Q: What does rev-vdW-DF2 give for S in place of one Al atom 4.7 Å below the Al(111) surface?
A: The height of S above the clean surface's top atoms is -3.98 Å, the displacement of S from the lattice site is 0.72 Å, the distance from S to the nearest Al is 2.40 Å, the Bader charge of S is -1.64 e and the largest displacement of a host atom is 0.14 Å.

Q: What does rev-vdW-DF2 give for Rh(110) with one top-layer Rh atom replaced by S?
A: The height of S above the clean surface's top atoms is -0.18 Å, the displacement of S from the lattice site is 0.41 Å, the distance from S to the nearest Rh is 2.36 Å, the Bader charge of S is -0.32 e and the largest displacement of a host atom is 0.07 Å.